Crystal; Symmetry; Case; Method; Result
Hf2NiCu3Al2; P3m1; -; MACE-MPA-0 (machine-learned potential); "C44 65.99 GPa; ν_VRH 0.291; polycrystalline P-wave velocity 5.092 km s⁻¹; aggregate shear-wave velocity VS 2.766 km s⁻¹; Debye temperature (elastic) 371.7 K"
CoCu5Al intermetallic; R3m; (11-20) slab, 5.1 Å film; GGA-PBEsol; "spin polarization near the Fermi level -34.45 %; largest local spin magnetic moment μ_spin 1.850 Bohr magnetons"